Ag2ZnSiSe2S2 (space group Pc) | PBEsol (remark: doubtful) | static dielectric constant: 10.1
Al1 C1 In1 Sc2 (space group No. 123) | r2SCAN | resistivity times mean free path, ρλ (along c): 49.71 10⁻¹⁶ Ω m²
ordered InAs0.75Sb0.25 (space group No. 156) | SG4 | volume: 29.7 Å³ per atom
LaY5Al4 (space group P4/mmm) | r2SCAN | volume: 25.9 Å³ per atom
Ge1 Na2 Pb1 Se4 (space group No. 8), biaxial ε_∥ = +1.5%, (010) plane | PBEsol | volume: 24.6 Å³ per atom
Co4 Ga1 Ti1 (space group No. 216), constrained to the LuCo4Ga lattice | r2SCAN (remark: doubtful) | mean distance to the nearest neighbour: 2.560 Å | mean distance from the Ti site to its 16 nearest neighbours: 2.879 Å
ordered W0.5Mo0.5S2 (space group No. 187), [11-20] axis strained uniaxially by -3% | r2SCAN+rVV10 | volume: 17.7 Å³ per atom
WC-type MoP, biaxial ε_∥ = +3%, (11-20) plane | r2SCAN | strain normal to the (11-20) plane: -2.021 %